Computed values

Task: estimate the RPBE//r2SCAN+rVV10 result for the etch step (*O)2SiF2 + Cl(g) → (*O)SiClF2 + *O• (Cl• breaking the Si-O back bond, from the Si side; once the site has reacted with 1 HF) on amorphous SiO2 with 4.1 F/nm² (initial bond lengths at one Si site: Si–F 1.56 and 1.57 Å, Si–O 1.60 and 1.60 Å, cell area 1.45 nm²) (remark: not checked against measurements; one patch of a glass that a learned potential made; one site of one small amorphous model; the surface is metastable, as it has a lower form; without the halogen atom's spin-orbit coupling).
Answer: binding energy of the reactant on the surface before reaction (negative if bound) 0.08 eV